Q: What does vdW-DF-cx give for intermetallic MgPtPd2 [P4/mmm, tetragonal] (biaxially strained by -1% in the (001) plane) (remark: without LO-TO splitting)?
A: The ω_max(Γ) is 293 cm^-1.

Q: What does r2SCAN+D3(BJ) give for beryllium sulfide (BeS) [P-3m1, trigonal] (in the BeSe lattice) (remark: without LO-TO splitting)?
A: The ω_max(Γ) is 523 cm^-1.

Q: What does DFT-PBEsol give for the tungsten ruthenium silicide WRu3Si4 [R3, rhombohedral] (+1.5% shear, axes [11-20] and [1-100]) (remark: without LO-TO splitting)?
A: The ω_max(Γ) is 440 cm^-1.

Task: estimate the DFT-r2SCAN result for the cesium lithium manganese telluride CsLiMnTe2 [I-4m2, tetragonal] (+1.6% biaxial strain in (001), no Poisson relaxation) (remark: not the ground state; without LO-TO splitting).
Answer: ω_max(Γ) 301 cm^-1

Task: estimate the DFT-PBEsol result for Ba4Cd2Sb3P [Cm] (remark: without LO-TO splitting).
Answer: ω_max(Γ) 231 cm^-1

Task: estimate the rev-vdW-DF2 result for the cesium barium iridium hydride CsBaIrH6 [F-43m, cubic] (remark: without LO-TO splitting).
Answer: ω_max(Γ) 1939 cm^-1

Q: What does optPBE-vdW give for KCdSbCl6 [P312, trigonal] (biaxially strained by -2% in the (0001) plane) (remark: without LO-TO splitting)?
A: The ω_max(Γ) is 244 cm^-1.

Q: What does DFT-r2SCAN give for the calcium zirconium nitride CaZrN2 [R-3m, rhombohedral] (under 4.5 GPa pressure) (remark: without LO-TO splitting)?
A: The ω_max(Γ) is 631 cm^-1.

Q: What does DFT-r2SCAN give for tungsten triselenide (WSe3) [Pm-3m, cubic] (biaxially strained by +2.4% in the (001) plane) (remark: doubtful: the k-mesh, or the interpolation on it, may be too coarse; without LO-TO splitting)?
A: The ω_max(Γ) is 235 cm^-1.

Task: estimate the DFT-PBEsol result for the barium strontium copper oxide Ba2SrCu3O6 [C2/m, monoclinic] (+2.4% biaxial strain in (100), no Poisson relaxation) (remark: without LO-TO splitting).
Answer: ω_max(Γ) 395 cm^-1

Q: What does DFT-PBEsol give for ordered Mg0.5Hg0.5Se [I-42d, tetragonal] ([001] axis strained uniaxially by -2%) (remark: without LO-TO splitting)?
A: The ω_max(Γ) is 281 cm^-1.

Q: What does PET-OMat-S+D3(BJ) (machine-learned potential) give for Bi2S2Se [R-3m, rhombohedral] ([1-100] axis strained uniaxially by +0.8%) (remark: without LO-TO splitting)?
A: The ω_max(Γ) is 256 cm^-1.

Task: estimate the DFT-HSE06 result for Pb4CdSTe4 [R-3m] (+1.6% biaxial strain in the (0001) plane, other dimensions held) (remark: without LO-TO splitting).
Answer: ω_max(Γ) 182 cm^-1

Q: What does optPBE-vdW give for GaAlB2Sb4 [Pmm2, orthorhombic] (biaxially strained by +1% in the (001) plane) (remark: without LO-TO splitting)?
A: The ω_max(Γ) is 486 cm^-1.

Q: What does DFT-r2SCAN give for In2GaAlSb4 [Pm] (remark: without LO-TO splitting)?
A: The ω_max(Γ) is 308 cm^-1.

Q: What does BEEF-vdW give for AgCuAl2Se4 [I-42m] (remark: without LO-TO splitting)?
A: The ω_max(Γ) is 372 cm^-1.

Q: What does DFT-HSE06 give for ordered In0.75Al0.25As [I-42m, tetragonal] (remark: without LO-TO splitting)?
A: The ω_max(Γ) is 343 cm^-1.

Task: estimate the DFT-r2SCAN result for the calcium magnesium selenide Ca2MgSe3 [P-3m1, trigonal] (remark: without LO-TO splitting).
Answer: ω_max(Γ) 290 cm^-1

Q: What does DFT-HSE06 give for Zr2TaSiC4 [P3m1, trigonal] (remark: without LO-TO splitting)?
A: The ω_max(Γ) is 756 cm^-1.

Task: estimate the PET-MAD-S 1.6 (machine-learned potential) result for Cd2HgSe2Te [P3m1, trigonal] (remark: without LO-TO splitting).
Answer: ω_max(Γ) 177 cm^-1

Q: What does MACE-MPA-0 (machine-learned potential) give for intermetallic VCrIr3Mn3 [P-6m2, hexagonal] (remark: without LO-TO splitting)?
A: The ω_max(Γ) is 200 cm^-1.

Task: estimate the PBE0 result for ordered In0.25Al0.75Sb [P3m1, trigonal] (biaxially strained by +1% in the (11-20) plane) (remark: without LO-TO splitting).
Answer: ω_max(Γ) 324 cm^-1

Q: What does PET-OMAD-S (machine-learned potential) give for ordered Mg0.5Hg0.5S [P3m1, trigonal] (remark: without LO-TO splitting)?
A: The ω_max(Γ) is 327 cm^-1.

Q: What does DFT-HSE06 give for the titanium zinc silicide TiZn2Si [P4/mmm, tetragonal] (remark: without LO-TO splitting)?
A: The ω_max(Γ) is 332 cm^-1.

Q: What does DFT-PBEsol give for Ca4AuCu [I422] (remark: without LO-TO splitting)?
A: The ω_max(Γ) is 194 cm^-1.

Q: What does PET-OMAD-S (machine-learned potential) give for Ti6Al3CN2 [C2/m, monoclinic] (in the Hf6Al3CN2 lattice) (remark: without LO-TO splitting)?
A: The ω_max(Γ) is 605 cm^-1.

Q: What does DFT-PBEsol give for full-Heusler Co2FeSn (remark: without LO-TO splitting)?
A: The ω_max(Γ) is 237 cm^-1.

Task: estimate the DFT-r2SCAN result for In4O5Te [C2/m, monoclinic] (remark: without LO-TO splitting).
Answer: ω_max(Γ) 716 cm^-1

Q: What does DFT-PBEsol give for HfScZn2 [Fm-3m] (on the lattice of HfTiZn2) (remark: without LO-TO splitting)?
A: The ω_max(Γ) is 264 cm^-1.

Q: What does DFT-r2SCAN give for GaAsSiO [P4/nmm, tetragonal] (in the CrAsSiO lattice) (remark: without LO-TO splitting)?
A: The ω_max(Γ) is 336 cm^-1.

Task: estimate the DFT-PBEsol result for the francium yttrium sulfide FrYS2 [P63/mmc, hexagonal] (remark: without LO-TO splitting).
Answer: ω_max(Γ) 300 cm^-1

Task: estimate the DFT-PBEsol result for Al2BN2P [Imm2] (remark: without LO-TO splitting).
Answer: ω_max(Γ) 800 cm^-1